Simulation summary

crystal, system, method, remark, Bader charge on Al in the ground state [e], "final-state Bader charge of Al, including the core-hole charge [e]"
"Al2O3 (amorphous, 7.2 surface F per nm²)", "surface Al atom (bonded to 4 O and F; 6.3 Å below the adsorbate-free surface's top heavy atom) beside reacted AlMe3 (split into C2H6Al (on F) and CH3 (on Al)), coverage 0.90 × 10¹⁴ cm⁻²", r2SCAN on r2SCAN+rVV10 geometries, "one small patch, and a learned potential made the glass; the surface is metastable, as it has a lower form; other products may be lower", 2.51, 3.00